DFT results

CoSi in P213, free-standing 1.1 nm thick (100) film, 20 atomic layers, both faces Co/Si-terminated and cut 0.87 Å above the next Co/Si layer, with 5.2 N atoms/nm² adsorbed in an ordered layer on the top face by RPBE on rescaled r2SCAN geometries (remark: not checked against measurements) -> adsorption energy per N atom relative to ½ N$_{2}$ (negative = bound, no ZPE) 0.47 eV